TaNbVN3 (Amm2), C substituting for N (next to 2 Ta and 4 V), 6.67% C / PBEsol (remark: doubtful) / average DOS within approximately ±0.4 eV of the Fermi level 0.220 states/eV per atom
Hf<sub>2</sub>NbCN<sub>2</sub> (P3m1), V<sub>C</sub><sup>×</sup>, 24-atom simulation cell / r2SCAN / average DOS within approximately ±0.4 eV of the Fermi level 0.308 states/eV per atom
HfZrCN (P4/mmm) / r2SCAN+SOC / average DOS within approximately ±0.4 eV of the Fermi level 0.213 states/eV per atom